First-principles data

When CaCoP2O7 (space group P21/c) is calculated with r²SCAN+U, the hole effective mass at 5° from the a axis is 13 m₀.
We ran r²SCAN+rVV10 on Ca2SiTe4 (space group Pnma) and found that its mh* along b is 0.66 m₀, its hole effective mass along [100] is 1.2 m₀ and its mh* (∥ c) is 3.0 m₀.
When Cu(SO4)2 (space group C2/m) is calculated with r²SCAN+rVV10, the mh* (∥ c) is 3.2 m₀ and the hole effective mass along a* is 35 m₀.
When La2ZnPtO6 (space group R-3) is calculated with r2SCAN meta-GGA, the valence-band hole effective mass within the ab plane is 2.4 m₀ and the mh* (∥ c) is 1.9 m₀.
We ran r2SCAN meta-GGA on La2Fe2O3S2 (space group I4/mmm) and found that its valence-band hole effective mass within the ab plane is 3.7 m₀.
When CsRbAu2ZrTe4 (space group P2) is calculated with r²SCAN+rVV10, the hole effective mass at 2° from the normal to the ab plane is 0.47 m₀, the hole effective mass at 2° from the a axis is 1.2 m₀ and the mh* along b is 2.5 m₀.
We ran r²SCAN+rVV10 on CsRbAgSb (space group Ama2) and found that its hole effective mass along [100] is 3.0 m₀, its mh* along b is 3.2 m₀ and its mh* (∥ c) is 5.2 m₀.
We ran r2SCAN meta-GGA on RbSbO2 (space group C2/c) and found that its hole effective mass at 6° from the c axis is 1.1 m₀, its mh* along b is 11 m₀ and its hole effective mass at 6° from the normal to the bc plane is 17 m₀.
When YInSe3 (space group P3m1) is calculated with r²SCAN+rVV10, the valence-band hole effective mass within the ab plane is 0.75 m₀ and the mh* (∥ c) is 4.2 m₀.
When C15H11NO (space group P-1) is calculated with r²SCAN+rVV10, the hole effective mass at 6° from the a axis is 2.5 m₀, the effective mass of holes at 12° to the b-axis is 10 m₀ and the hole effective mass at 10° from the normal to the ab plane is 27 m₀.
When SbSeS5 (space group P1) is calculated with r²SCAN+rVV10, the hole effective mass at 13° from the normal to the ac plane is 1.5 m₀, the hole effective mass at 8° from the a axis is 4.3 m₀ and the hole effective mass at 17° from the c axis is 9.1 m₀.
When RbNaSe (space group P4/nmm) is calculated with r²SCAN+rVV10, the valence-band hole effective mass within the ab plane is 1.4 m₀ and the mh* (∥ c) is 8.7 m₀.
We ran r²SCAN+rVV10 on Ag3HBr4 (space group P21) and found that its effective mass of holes at an angle of 6° to [101] is 0.89 m₀, its mh* along b is 1.1 m₀ and its effective mass of holes at an angle of 11° to [10−1] is 4.1 m₀.
We ran r2SCAN meta-GGA on SrEuO(BO3) (space group Pnma) and found that its mh* along b is 3.1 m₀, its hole effective mass along [100] is 21 m₀ and its mh* (∥ c) is 24 m₀.
When Ac2SiBr2 (space group P-3m1) is calculated with r²SCAN+rVV10, the valence-band hole effective mass within the ab plane is 0.75 m₀ and the mh* (∥ c) is 44 m₀.
We ran r²SCAN+rVV10 on K3Ac2InS6 (space group C2/m) and found that its hole effective mass at 4° from the a axis is 3.5 m₀, its mh* along b is 3.6 m₀ and its hole effective mass at 4° from the normal to the ab plane is 7.7 m₀.
We ran r2SCAN meta-GGA on Nb3AsP6O24 (space group R3) and found that its valence-band hole effective mass within the ab plane is 6.4 m₀ and its mh* (∥ c) is 6.6 m₀.
When SbH2Cl6 (space group C2/c) is calculated with r²SCAN+rVV10, the mh* (∥ c) is 3.5 m₀, the mh* along b is 3.6 m₀ and the hole effective mass along a* is 6.0 m₀.
When B-type Tm2O3 is calculated with r2SCAN meta-GGA, the mh* along b is 2.2 m₀, the hole effective mass at 6° from the normal to the bc plane is 2.6 m₀ and the hole effective mass at 6° from the c axis is 4.3 m₀.
We ran r2SCAN meta-GGA on Al2CrS4 (space group P-1) and found that its effective mass of holes at an angle of 10° to [11−1] is 0.47 m₀, its effective mass of holes at an angle of 26° to [1−11] is 2.2 m₀ and its effective mass of holes at an angle of 13° to [1−1−1] is 8.4 m₀.
We ran r2SCAN meta-GGA on Rb2TcClF5 (space group I4mm) and found that its valence-band hole effective mass within the ab plane is 28 m₀.
When Ca2CeF8 (space group C2/m) is calculated with r2SCAN meta-GGA, the effective mass of holes at an angle of 26° to [101] is 8.6 m₀, the mh* along b is 15 m₀ and the effective mass of holes at an angle of 23° to [10−1] is 50 m₀.
We ran r2SCAN meta-GGA on SrCaCuO3 (space group C2/m) and found that its mh* along b is 0.29 m₀ and its hole effective mass at 6° from the a axis is 6.4 m₀.
We ran r2SCAN meta-GGA on Pb4Zr3TiO12 (space group Cm) and found that its mh* along b is 0.68 m₀, its hole effective mass at 3° from the normal to the bc plane is 0.84 m₀ and its hole effective mass at 3° from the c axis is 1.6 m₀.